DFT results

- fluorite-type CoSi2 in Fm-3m, (111) surface, 9.2 Å film: PBE (remark: doubtful: it includes the strain energy of another functional's geometry) surface energy 1.50 J m-2
- WGeSi in I4mm, (100) surface, 6.5 Å thick film: PBEsol surface energy 2.60 J m-2
- Al6Ni5Pd in C2/m, (001) surface, 6.1 Å thick film: MACE-MPA-0 (machine-learned potential) surface energy 1.54 J m-2
- NaPtInPb in F-43m, (110) surface, 9.7 Å film: PET-OMAD-S (machine-learned potential) surface energy 0.28 J m-2
- NaTl-type ZnLi in Fd-3m, (111) surface, 7.1 Å thick film: revPBE (remark: doubtful: it includes the strain energy of another functional's geometry) surface energy 0.85 J m-2
- zinc-blende GaAs in F-43m, (110) surface, 12.1 Å film: LAK (remark: doubtful: it includes the strain energy of another functional's geometry) surface energy 0.70 J m-2; vs measured: surface energy 0.76 J/m² ((110) face, fracture surface energy)
- AlScN2 in P4/mmm, (110) surface, 8.6 Å thick film: PBE surface energy 0.95 J m-2
- NiPdSi2 in Pmn21, (100) surface, 3.4 Å thick film: PBE surface energy 1.37 J m-2
- InAlSe3 in R32, (10-10) surface, 3.9 Å film: PET-OMat-S+D3(BJ) (machine-learned potential) surface energy 0.24 J m-2
- L12 Pd3Au in Pm-3m, (111) surface, 11.3 Å thick film: PET-OMat-S (machine-learned potential) surface energy 1.20 J m-2
- TiBeB in P-6m2, (11-20) surface, 4.9 Å thick film: PET-OMAD-S (machine-learned potential) surface energy 3.50 J m-2
- SnIn5 in C2/m, (010) surface, 6.8 Å thick film: PBEsol surface energy 0.47 J m-2
- low cristobalite (SiO2), (100) surface, 10.1 Å thick film: PBEsol surface energy 2.03 J m-2; vs measured: SiO2 (amorphous): mean surface energy 0.26 J/m² (siloxane (Si-O-Si) surface)
- AlBN2 in R3m, (11-20) surface, 7.1 Å thick film: SevenNet-0 (machine-learned potential) surface energy 1.13 J m-2
- In2BPSb2 in P3m1, (11-20) surface, 8.4 Å thick film: PET-OMat-S (machine-learned potential) surface energy 0.29 J m-2
- ZrSiC2 in Pmc21, (010) surface, 18.7 Å thick film: PET-MAD-S 1.6 (machine-learned potential) surface energy 2.00 J m-2